Simulation summary

## MoWS3Se in P3m1, neutral Se-on-Mo antisite (next to 6 S), 36-atom cell
vdW-DF-cx results
calculated gap between filled and empty levels: 0.000 eV

## W2MoGeSi5 in Cm
DFT (PBE) results
volume: 13.9 Å³/atom

## Al2PAs in R3m, (11-20) surface plane, 9.9 Å thick film
RPBE results
ionization energy: 5.42 eV

## YScCl2 in P2/m
MACE-MPA-0 (machine-learned potential) results
remark: doubtful: it includes the strain energy of another functional's geometry
formation energy: -1.52 eV/atom

## pyrochlore indium germanate
HSE06@PBE results
calculated widest gap near the Fermi level: 3.088 eV
calculated gap between filled and empty levels: 3.088 eV
experimental value: In2Ge2O7 (C2/m): band gap = 4.43 eV

## BaRh2 in Fd-3m, point defect La_Ba, 1 in every 8 substituted
DFT (PBEsol) results
substitution energy: -1.96 eV

## HfZr4N5 in R-3m, Sn substituting for Zr (site 1 of 2), 8.33% Sn
DFT (PBE) results
density of states within about 0.4 eV of the Fermi level: 0.302 states/eV per atom

## Au, (110) film, about 9 Å thick
rSCAN results
density of states within about 0.2 eV of the Fermi level: 0.299 states/eV per atom